{"compound": "amorphous In-Ga-Zn oxide (In:Ga:Zn = 2:3:1)", "system": "O atom (bonded to 1 In and 3 Ga; 3.26 Å from the defect) at interstitial H (charge -1; as a hydroxyl; nearest metals Ga at 2.5 Å, Ga at 2.6 Å, Ga at 2.6 Å, In at 2.9 Å and In at 2.9 Å)", "method": "r²SCAN", "remark": "not checked against measurements; a learned potential made the glass; it may ionize in a larger cell; metals trap two of the electrons, and in HSE06 such forms are almost never as stable as charge +1; without the cell's charged background, about 0.2 eV higher per unit of positive charge; with the core hole its sign may differ", "initial-state ΔBE(O 1s) vs. the O mean in the defect-free film [eV]": 0.50, "O 1s BE shift (initial state only, same atom, defective minus pristine) [eV]": 0.03}
{"compound": "amorphous InGaZnO4 of low density (5.53 g/cm³)", "system": "O atom (bonded to 1 In, 1 Ga and 1 Zn; to 2 In, 1 Ga and 1 Zn without the defect; 2.18 Å from the defect) at an O vacancy holding one H (charge -1; as H on metal; the missing O was bonded to 2 In and 1 Ga; nearest metals In at 1.9 Å, Ga at 1.9 Å, In at 2.1 Å, Zn at 3.9 Å and Zn at 3.9 Å)", "method": "r²SCAN", "remark": "not checked against measurements; a learned potential made the glass; metals trap two of the electrons, and in HSE06 such forms are almost never as stable as charge +1; without the cell's charged background, about 0.2 eV higher per unit of positive charge; with the core hole its sign may differ", "initial-state ΔBE(O 1s) vs. the O mean in the defect-free film [eV]": 0.09, "O 1s BE shift (initial state only, same atom, defective minus pristine) [eV]": 0.12}